At the r2SCAN with HSE06 band edges level, interstitial H in K3MnCrO8 (R3m) (in equilibrium with the phases into which the crystal would decompose) (remark: further charges may be stable; Its formation energy is below zero at every Fermi level, so either the crystal takes up this defect in bulk, or a competing phase that would limit it isn't listed) shows a ΔH_f (E_F = E_VBM + E_g/2) of -0.26 eV.

According to r²SCAN, orthorhombic SnPdLa(001) (Pnma) (PdSn termination above La) has a vertical relaxation of surface tin (negative towards the centre of the slab) of 0.00 Å and a vertical relaxation of surface palladium (negative towards the centre of the slab) of -0.42 Å.

At the r2SCAN+rVV10 with HSE06 band edges level, N on P's site in wurtzite InP (P63mc) (in the growth that favours it most) shows a formation energy in the 0 charge state with the Fermi level at the valence band maximum of 1.49 eV, a formation energy in the -1 charge state with the Fermi level at the valence band maximum of 3.30 eV and a formation energy in the -2 charge state with the Fermi level at the valence band maximum of 5.43 eV.

At the r2SCAN with HSE06 band edges level, magnesium-site lithium in double perovskite lanthanum magnesium titanate (under the most favorable growth conditions for the defect) (remark: further charges may be stable) shows a ΔH_f (E_F = E_VBM + E_g/2) of -0.38 eV.

According to r²SCAN, monoclinic Nb2P3O12 (C2/c) has a total magnetic moment per atom of 0.06 μB per atom.

At the r²SCAN level, triclinic In3Ca8(010) (P-1) (Ca termination above Ca2In) shows an electron work function of 2.74 eV.

According to r²SCAN, kotoite-type cadmium orthoborate(010) (O termination above B, 2 O and 3 Cd) has a vertical relaxation of surface oxygen (negative towards the centre of the slab) of -0.15 Å.

According to r²SCAN, oxygen-site sulfur in monoclinic hafnia (P21/c) (remark: the host may rearrange around S_O(+6); S_O(+6) may not be converged) has a metastable charge-state transition level (6+/5+) referenced to the VBM of 0.73 eV.